gas-phase reaction MoOCl4 + SiH3OSiOSiH3 → MoO(SiCl(OSiH3)2)Cl3, second reactant: a molecular model of a twofold Si, which is a silylene; surface modeled: silica by ωB97X-D3(BJ) -> internuclear separation of the reacting Mo–Cl bond in the first reactant 2.27 Å, Mo–Cl Mayer bond order in the first reactant (reacting bond) 1.09, Mo partial charge in the first reactant (Hirshfeld scheme) 0.82 e
intermediate in the gas-phase exchange of ligands between MoH(O)2Cl and BH3 to give MoH2(O)2 and BH2Cl, singlet, with both the old and the new bonds by ωB97X-D3(BJ) -> Mo–Cl distance (bond broken in the reaction) 2.45 Å, Mo–Cl Mayer BO (bond cleaved in the reaction) 0.59, B–H distance (bond broken in the reaction) 1.30 Å, B–H Mayer BO (bond cleaved in the reaction) 0.54, r(Mo–H) for the bond made in the reaction 1.86 Å, Mayer bond order (MBO) of the Mo–H bond created during the reaction 0.40
transition structure for formation of MoH2(O)2 and AlH2Cl via gas-phase ligand exchange of MoH(O)2Cl with AlH3, singlet path, step 1 of 2 by ωB97X-D3(BJ) -> Mo–Cl distance (bond broken in the reaction) 2.28 Å, Mo–Cl Mayer BO (bond cleaved in the reaction) 1.01, Al–H distance (bond broken in the reaction) 2.03 Å, Al–H Mayer BO (bond cleaved in the reaction) 0.25, r(Mo–H) for the bond made in the reaction 1.79 Å, Mayer bond order (MBO) of the Mo–H bond created during the reaction 0.69
the reactant complex of the gas-phase protolysis Mo(OH)3Cl2 + H2O → Mo(OH)4Cl + HCl, doublet by ωB97X-D3(BJ) -> Mo–Cl distance (bond broken in the reaction) 2.30 Å, Mo–Cl Mayer BO (bond cleaved in the reaction) 1.03, H–O distance (bond broken in the reaction) 0.97 Å, H–O Mayer BO (bond cleaved in the reaction) 0.96, r(Mo–O) for the bond made in the reaction 2.36 Å, Mayer bond order (MBO) of the Mo–O bond created during the reaction 0.32